DFT results

| crystal | symmetry | method | shear modulus μ [GPa] | elastic modulus (E) [GPa] |
|---|---|---|---|---|
| Mn3InC | Pm-3m | r²SCAN | 69 | 173 |
| rhombohedral Ac3N2 | R-3m, #166 | r2SCAN+D4 | 13 | 36 |
| Hg2Ge2AsP3 | C2 | r²SCAN | 38 | 96 |
| orthorhombic CuSbSe | Pnma, #62 | r2SCAN+rVV10 | 24 | 64 |